Calculated properties

| Compound | Space group | System | Theory | Remark | Result |
|---|---|---|---|---|---|
| pair of neutral Be and Cl atoms in vacuum | - | b = 0 trajectory on the lowest electronic state found, as a function of relative translational energy | scalar-relativistic Hartree-Fock | not checked against measurements | distance of closest approach at 1 eV 1.338 Å; distance of closest approach at 3 eV 1.278 Å; distance of closest approach at 10 eV 1.144 Å; distance of closest approach at 30 eV 0.950 Å; distance of closest approach at 100 eV 0.662 Å; distance of closest approach at 300 eV 0.4425 Å |
| a single Mo adatom on Mo(100) | - | - | RPBE | the same calculation in r2SCAN+rVV10 missed its lab check on metal adatoms; probably depends on the cell's size | ΔE_ads from the free atom (negative = exothermic) -5.500 eV |
| reaction of [Zn(NH3)3(H2O)3]²⁺ with NH3 in water to give [Zn(NH3)4]²⁺ and 3 H2O | - | - | LC-ωPBE-D3(BJ)/SMD//B3LYP-D4 with no outer waters | the same calculation in ωB97M-V/SMD missed its lab check; the method's mean absolute error on like measurements is 8.8 log units | log stability constant (log₁₀ K) at 25 °C 11.6 |
| SiOCH model surface of methylated a-SiO2 (2.8 Si-CH3/nm², 1.4 OH/nm²) | - | reaction O-H* + benzaldehyde → O-(benzaldehyde·H)*, in-plane cell area 1.45 nm² | rev-vdW-DF2//r²SCAN+rVV10 | not checked against measurements; one patch of a glass that a learned potential made; the slab may have a lower form | ΔE, separated reactants → adsorbed products -0.49 eV |
| decomposition of surface-bound CHCO to surface-bound CHC and oxygen adatom on Ir(211) | - | - | optB88-vdW//rev-vdW-DF2 | not checked against measurements | reaction energy at infinite separation of the adsorbed species -0.57 eV |
| single C_Si defect 0.4 Å beneath the Si-terminated NbSi2(10-12) surface | - | C shifts off the site during geometry optimization | RPBE on rescaled rev-vdW-DF2 geometries | the same calculation in rev-vdW-DF2 missed its lab check on pure metals | ΔE_f(C_Si) vs. CH4(g) − 2 H2(g) and solid Si 3.19 eV; energy of segregation from the corresponding site 4.1 Å deep to this site (negative if favorable) -1.44 eV |
| H_i at the SiO2/GaN interface for both polarities of GaN | - | a-SiO2 on N-face GaN(000-1), interface 2, 3.6 Å into the a-SiO2, 1 O neighbours for q = +1, 1 Ga for q = -1 | r2SCAN | one site in one model; one charge is only metastable; includes a wider rearrangement of the stack; the same calculation in HSE06 missed its lab check | trap energy E_T − E_V for the +1/-1 transition, with respect to the GaN valence band 2.48 eV |
| interstitial F in amorphous In-Zn oxide (In:Zn = 1:2) | - | at a site where it rests at charge -1 as a fluoride ion, with F bonded to Zn at 1.98 Å, Zn at 2.10 Å, Zn at 2.24 Å, Fermi level at the conduction band minimum, against ½F2 | DD-PBE0 | a learned potential made the glass; not checked against measurements; one site in one model; includes a lasting rearrangement of the glass | formation energy in charge state -1 -2.85 eV |
| Nb | Im-3m, cubic | Cu diffusion by exchange with a vacancy, substituting for Nb, as a complex with a vacant Nb site | r2SCAN | - | Q_Bader(Cu), lowest-energy state -0.98 e; local magnetic moment on Cu in the most stable configuration 0.0 Bohr magnetons; relaxation volume in the lowest-energy state -14.5 Å³; d_min(Cu-Nb) in the lowest-energy configuration 2.81 Å |
| Si | - | complex of substitutional In and substitutional B, charge -1, spin 1/2, about C3v symmetry, nucleus: B with 3 Si at 2.04 Å and 1 In at 2.46 Å, part of the defect and with the most spin | r²SCAN on HSE06 geometries | - | e²qQ/h for ¹¹B 1.42 MHz; Voronoi atomic spin population ρ 0.285 electrons |
| gas-phase protolytic ligand exchange between Al(CH3)3 and HN(CH3)2 forming Al(N(CH3)2)(CH3)2 and CH4 | - | - | CCSD(T)//ωB97X-D3(BJ) | - | Δ_rH(298 K) -103.8 kJ mol⁻¹ |
| rock salt Al0.75Sc0.25N with Y on 8.33% of the cation sites | - | stress-free, one quasi-random Al32Sc12Y4N48 cell | LDA | the same calculation in r2SCAN+rVV10 missed its lab check | relative energy (wurtzite phase = 0) 85.4 meV per formula unit |
| NaCl-type MgO with 2 Be substituted for Mg per 16 formula units | - | one quasi-random cell, (111) film clamped to the lattice of VN, space group P1, pseudocubic axes a ≤ b ≤ c | LDA | the same calculation in PBEsol on the r2SCAN+rVV10 structure missed its lab check | electronic dielectric constant along a 3.14; ε^∞_bb 3.12; cc component of the high-frequency dielectric tensor ε_∞ 3.12 |
| the gas-phase silylation Cu(iPr-amd) + SiH4 → Cu(SiH3) + HiPr-amd | - | HiPr-amd: N,N'-diisopropylacetamidine, iPr-amd: N,N'-diisopropylacetamidinate | transition-state theory with Eckart tunneling on PW6B95-D3(BJ)//ωB97X-D3(BJ) | not checked against measurements; the pair may be trapped as a complex | log10 k at 100 °C (high-pressure limit, k in cm³ molecule⁻¹ s⁻¹) -13.3; log10 k at 200 °C (high-pressure limit, k in cm³ molecule⁻¹ s⁻¹) -13.4; log10 k at 300 °C (high-pressure limit, k in cm³ molecule⁻¹ s⁻¹) -13.4; log10 k at 400 °C (high-pressure limit, k in cm³ molecule⁻¹ s⁻¹) -13.3 |
| gas-phase reaction [Ga(NEtMe)]2 → 2 Ga(NEtMe) | - | - | a collision-limit estimate on ωB97M(2)//PBE0-D3(BJ) | not checked against measurements | log10 of the upper limit to the high-pressure-limit rate constant (s⁻¹) at 200 °C 9.8; log10 of the upper limit to the high-pressure-limit rate constant (s⁻¹) at 300 °C 11.5; log10 of the upper limit to the high-pressure-limit rate constant (s⁻¹) at 400 °C 12.7 |
| reaction Al(CH3CH(CH2)CH3)3I* + Cu* → Al(CH3CH(CH2)CH3)2I* + Cu(CH3CH(CH2)CH3)* on Al-terminated θ-CuAl2(001) | - | - | r²SCAN+rVV10//rev-vdW-DF2 | the same calculation in rev-vdW-DF2 missed its lab check; the surface itself rearranges; the saddle is only one stage's, and another may be higher; DFT didn't follow the whole path; the saddle is mainly another motion than the bond's breaking | barrier height from the separately adsorbed reactants 0.55 eV |
| reaction of H2O with Si(OH)(PH2)(SiH3)2 in water to give Si(OH)2(PH2)(SiH3) and SiH4 | - | purely implicit solvation in pure water, undissociated molecules at 1 M | ωB97M-V/SMD//B3LYP-D4 | checked against only a few measurements | free energy of reaction ΔG_r (T = 25 °C) -107.1 kJ mol⁻¹; electronic reaction energy -91.9 kJ mol⁻¹ |
| the reaction Al(Me-amd)(C2H5)* → Al(C2H5)* + Me-amd* on Al/Rh-terminated RhAl(110) | - | Me-amd: N,N'-dimethylacetamidinate | harmonic transition-state theory on RPBE//rev-vdW-DF2 | - | log10(k_f/s⁻¹) at 200 °C 6.8; log10(k_f/s⁻¹) at 300 °C 7.8; log10(k_f/s⁻¹) at 400 °C 8.5; log10 of the reverse rate constant in s⁻¹ at 300 °C, per site at unit coverages 8.7 |
| gas-phase dissociative ionization e⁻ + ZrCpCl3 → ZrCl3 + Cp⁺ + 2 e⁻ | - | - | ωB97M-V//ωB97X-D3(BJ) | not checked against measurements | 0 K thermochemical limit for the reaction 12.54 eV |
| bixbyite In2O3 | Ia-3 | Ni on In's site, charge -1, spin 1, on the In site with 6 O at a mean 2.18 Å, about S6 symmetry, nucleus: Ni with 6 O at 2.15 Å, part of the defect and with the most spin | DD-PBE0 on HSE06 geometries | - | Voronoi atomic spin population ρ 1.753 electrons |
| IrAl | Pm-3m, cubic | glide on (110) with slip vector 1/2[1-11] | RPBE on r²SCAN geometries | not checked against measurements | generalised stacking fault energy at complete slip, with relaxation restricted to the normal direction 1231 mJ/m² |
| reaction MoHCp2* → MoH(Cp)* + (Cp)* on Mo/N-terminated β-Mo2N(001) | - | - | optB88-vdW//rev-vdW-DF2 | the same calculation in rev-vdW-DF2 missed its lab check; no saddle, as the path falls straight to the products; the top lies below the separated reactants or products | E_a along the proposed path (from the adsorbed reactant) -0.07 eV |
| one Ar atom on free-standing monolayer 1H-MoS2 with one Mo vacancy | - | at the transition state for permeation | HSE06-D3(BJ) on r²SCAN+rVV10 geometries | - | theoretical electronic bandgap at the Gamma point (periodic sheet, 80 atoms) 1.08 eV |
| uncharged aqueous species [NbF5(H2O)2] | - | pentagonal-bipyramidal geometry, singlet state | B3LYP-D4/C-PCM with no outer waters | - | O–H distance for the bond involving the most positive hydrogen atom 0.973 Å; zero-point vibrational energy (ZPVE) 158.7 kJ mol⁻¹; coordination number of Nb 7 |